{"compound": "ZrHfSc4N4", "space_group": "No. 12", "method": "TM", "electronic DOS in a window of about ±0.4 eV centered on the Fermi energy [states/eV per atom]": 0.466, "E_mix (ref. Sc2ZrN2 and Sc2HfN2, both Immm) [meV per atom]": -0.103}
{"compound": "BeKAs", "space_group": "No. 187", "method": "QSGW", "computed bandgap [eV]": 2.23}
{"compound": "WMoC", "space_group": "P-3m1", "method": "GGA-PBEsol", "electronic DOS in a window of about ±0.2 eV centered on the Fermi energy [states/eV per atom]": 0.478, "Voigt–Reuss–Hill shear modulus [GPa]": 159.6, "Young's modulus (Voigt–Reuss–Hill average) [GPa]": 408.4, "stiffness matrix element C11 [GPa]": 528.5, "stiffness matrix element C12 [GPa]": 151.5, "stiffness matrix element C13 [GPa]": 225.4}
{"compound": "Pb3ZrO8", "space_group": "No. 21", "method": "r²SCAN", "average volume per atom [Å3/atom]": 15.6}